DFT results

## BeHgZnTe3 (No. 44)
r²SCAN results
mh* (harmonic average over directions): 0.208 mₑ

## ordered CaAl2Se1.5S2.5 (No. 1)
r²SCAN results
ρ_calc: 2.975 g/cm³
mean nearest-neighbour distance: 2.394 angstrom
a-axis length: 6.016 angstrom
b: 6.040 angstrom
c lattice constant: 10.37 angstrom
average distance between Se and its 2 nearest neighbours: 2.393 angstrom

## TaRh2Zn (No. 139)
HSE06 results
θD^el: 376.7 K

## AlBPSb (No. 156), under biaxial strain of +1% in the (0001) plane
PBEsol+SOC results
cell volume per atom: 19.7 Å³ per atom